{"formula": "CsCuZnHfS4", "sg": "Ama2", "xc": "r2SCAN+rVV10", "shear modulus [GPa]": 11, "modulus of elasticity [GPa]": 27}
{"formula": "CsTi4AsO2Te2", "sg": "P4/mmm", "xc": "r2SCAN", "shear modulus [GPa]": 43, "modulus of elasticity [GPa]": 106}
{"formula": "V4Mn5Al", "sg": "P4/m", "xc": "r2SCAN", "shear modulus [GPa]": 82, "modulus of elasticity [GPa]": 191}
{"formula": "Zn2NiRe2TeO14", "sg": "P-31c", "xc": "r2SCAN+rVV10", "shear modulus [GPa]": 36, "modulus of elasticity [GPa]": 92}
{"formula": "Co5Cu3Al7Si", "sg": "R3m", "xc": "r2SCAN", "shear modulus [GPa]": 84, "modulus of elasticity [GPa]": 214}
{"formula": "Ag3S", "sg": "P-31m", "xc": "r2SCAN+rVV10", "shear modulus [GPa]": 14, "modulus of elasticity [GPa]": 39}
{"formula": "BaIn2Te4", "sg": "Cccm", "xc": "r2SCAN+rVV10", "shear modulus [GPa]": 14, "modulus of elasticity [GPa]": 36}
{"formula": "Co5Cu3Al8", "sg": "Pm-3m", "xc": "r2SCAN", "shear modulus [GPa]": 85, "modulus of elasticity [GPa]": 216}
{"formula": "K11Zr24N36", "sg": "P-31m", "xc": "r2SCAN", "shear modulus [GPa]": 75, "modulus of elasticity [GPa]": 189}
{"formula": "La2CoVO6", "sg": "P2_1/c", "xc": "r2SCAN", "shear modulus [GPa]": 57, "modulus of elasticity [GPa]": 152}
{"formula": "Mg4Ag11Be", "sg": "I4/mmm", "xc": "r2SCAN", "shear modulus [GPa]": 22, "modulus of elasticity [GPa]": 61}
{"formula": "Sc4ZrN4", "sg": "R-3m", "xc": "r2SCAN", "shear modulus [GPa]": 94, "modulus of elasticity [GPa]": 236}